According to HSE06, Pd-for-S substitution in a freestanding 1T-phase SnS2 monolayer (remark: such values missed their lab check) has a transition level ε(+/0) measured from the VBM of 0.77 eV, a transition level ε(+/0) measured down from the CBM of 1.75 eV, an ε(+1/0) vs. vacuum of -6.67 eV, a transition level ε(0/−) measured from the VBM of 2.73 eV, a transition level ε(0/−) measured down from the CBM of -0.21 eV and an ε(0/-1) vs. vacuum of -4.71 eV.